DFT results

We ran PBEsol on Cu3K2CsAs2 in No. 166 (external pressure of 4 GPa) (remark: doubtful) and found that its ⟨ε_∞⟩ is 9.946 and its n_avg (long-wavelength limit, mean over directions) is 3.154.
We ran PBEsol on Li2Ga2S2TeSe in C2 and found that its ⟨ε_∞⟩ is 6.096 and its n_avg (long-wavelength limit, mean over directions) is 2.469.
We ran r2SCAN+D3(BJ) on LiO in C2/m and found that its ⟨ε_∞⟩ is 2.679 and its n_avg (long-wavelength limit, mean over directions) is 1.637.
When NaHgBiS4 in I-4 is calculated with r2SCAN (remark: doubtful), the ⟨ε_∞⟩ is 5.691 and the n_avg (long-wavelength limit, mean over directions) is 2.385.
When Pb2HfSiO8 in No. 119 is calculated with PBEsol (remark: doubtful), the ⟨ε_∞⟩ is 6.066 and the n_avg (long-wavelength limit, mean over directions) is 2.463.
When BiCaAsO6 in No. 149 ((11-20) in-plane biaxial strain of -1%) is calculated with SG4, the ⟨ε_∞⟩ is 4.253 and the n_avg (long-wavelength limit, mean over directions) is 2.062.
When NaCl in P42/mnm is calculated with r2SCAN, the ⟨ε_∞⟩ is 1.994, the n_avg (long-wavelength limit, mean over directions) is 1.412 and the optical anisotropy Δn (n_e − n_o) is -0.001. Experiment gives NaCl (Fm-3m) a refractive index of 1.53 (yellow light). Experiment gives NaCl (cubic, Fm-3m) an electronic permittivity of 2.25.
When ZrMgNa2Se4 in No. 10 is calculated with r2SCAN (remark: doubtful), the ⟨ε_∞⟩ is 6.556 and the n_avg (long-wavelength limit, mean over directions) is 2.560.
We ran r2SCAN on Mg4S3O5 in R3 and found that its ⟨ε_∞⟩ is 4.157, its n_avg (long-wavelength limit, mean over directions) is 2.039 and its optical anisotropy Δn (n_e − n_o) is 0.014.
When cubic Hf3N4 (-1.5% [110] uniaxial strain) is calculated with PBEsol (remark: doubtful), the ⟨ε_∞⟩ is 11.70 and the n_avg (long-wavelength limit, mean over directions) is 3.421.
We ran PBEsol on SrRaSeTe in No. 160 and found that its ⟨ε_∞⟩ is 5.863, its n_avg (long-wavelength limit, mean over directions) is 2.421 and its optical anisotropy Δn (n_e − n_o) is 0.013.
When CaBiAlO4 in C2/m is calculated with r2SCAN, the ⟨ε_∞⟩ is 3.465 and the n_avg (long-wavelength limit, mean over directions) is 1.861.
When ZnMgSe2 in No. 122 is calculated with PBEsol, the ⟨ε_∞⟩ is 5.897, the n_avg (long-wavelength limit, mean over directions) is 2.428 and the optical anisotropy Δn (n_e − n_o) is 0.018.
When Zn2Cd3Te5 in No. 119 is calculated with PBEsol (remark: doubtful), the ⟨ε_∞⟩ is 9.329, the average lattice thermal conductivity at 300 K is 4.701 W/m-K, the in-plane (⊥ c) lattice thermal conductivity at 300 K is 5.279 W/m-K, the orientation-averaged phonon thermal conductivity at 300 K for isotopically pure material is 4.785 W/m-K and the n_avg (long-wavelength limit, mean over directions) is 3.054.
We ran PBEsol on ZnCd2MgTe4 in No. 160 (remark: doubtful) and found that its ⟨ε_∞⟩ is 8.030 and its n_avg (long-wavelength limit, mean over directions) is 2.834.
When TiAg2Li2S4 in No. 121 is calculated with SG4, the ⟨ε_∞⟩ is 5.596 and the n_avg (long-wavelength limit, mean over directions) is 2.366.
We ran PBEsol on V3NbO10 in No. 1 and found that its ⟨ε_∞⟩ is 4.126 and its n_avg (long-wavelength limit, mean over directions) is 2.031.
We ran PBEsol on MgCa3C6 in No. 6 and found that its ⟨ε_∞⟩ is 6.340 and its n_avg (long-wavelength limit, mean over directions) is 2.518.
When KTe in Pbam (-2.4% biaxial strain in the (001) plane, other dimensions held) is calculated with SOGGA11 (remark: doubtful), the ⟨ε_∞⟩ is 8.060 and the n_avg (long-wavelength limit, mean over directions) is 2.839.
We ran r2SCAN+D3(BJ)-ATM on Al2ScYN4 in No. 99 (remark: doubtful) and found that its ⟨ε_∞⟩ is 7.496 and its n_avg (long-wavelength limit, mean over directions) is 2.738.
When Ta2Sn2O7 in No. 12 is calculated with r2SCAN, the ⟨ε_∞⟩ is 5.623 and the n_avg (long-wavelength limit, mean over directions) is 2.371.
We ran AK13 on BaCaC4N4S4 in C2 and found that its ⟨ε_∞⟩ is 2.866 and its n_avg (long-wavelength limit, mean over directions) is 1.693.
When Sr2SbBr in No. 166 is calculated with PBEsol (remark: doubtful), the ⟨ε_∞⟩ is 6.862 and the n_avg (long-wavelength limit, mean over directions) is 2.619.
We ran PBEsol on ZnMgS2 in No. 8 and found that its ⟨ε_∞⟩ is 5.029 and its n_avg (long-wavelength limit, mean over directions) is 2.243.
We ran r2SCAN+D3(BJ)-ATM on monoclinic Ga2O3 ((010) in-plane biaxial strain of -1.5%) and found that its ⟨ε_∞⟩ is 3.747 and its n_avg (long-wavelength limit, mean over directions) is 1.936. Experimentally, unstrained Ga2O3 (C2/m) has a refractive index of 1.93. Experimentally, unstrained Ga2O3 (β, C2/m) has an electronic permittivity of 3.53.
We ran PBEsol on HfBa2S4 in No. 139 (remark: doubtful) and found that its ⟨ε_∞⟩ is 7.306 and its n_avg (long-wavelength limit, mean over directions) is 2.703.
When Lu2YK3Te6 in No. 12 is calculated with PBEsol, the ⟨ε_∞⟩ is 6.985 and the n_avg (long-wavelength limit, mean over directions) is 2.643.
When Al2In2P3As in No. 160 (+2% [0001] uniaxial strain, lateral dimensions fixed) is calculated with PBEsol (remark: doubtful), the ⟨ε_∞⟩ is 10.33 and the n_avg (long-wavelength limit, mean over directions) is 3.214.
We ran r2SCAN on Li2Sc2Sr3O5Se2 in No. 139 and found that its ⟨ε_∞⟩ is 4.329, its n_avg (long-wavelength limit, mean over directions) is 2.081 and its optical anisotropy Δn (n_e − n_o) is 0.003.
We ran r2SCAN on ScAl3O6 in No. 148 and found that its ⟨ε_∞⟩ is 3.503, its n_avg (long-wavelength limit, mean over directions) is 1.872 and its optical anisotropy Δn (n_e − n_o) is -0.021.
We ran PBEsol+U on hexagonal perovskite NiBaO3 and found that its ⟨ε_∞⟩ is 6.107 and its n_avg (long-wavelength limit, mean over directions) is 2.471.
We ran LDA on Ca3CdO4 in Pmmm and found that its ⟨ε_∞⟩ is 4.375 and its n_avg (long-wavelength limit, mean over directions) is 2.092.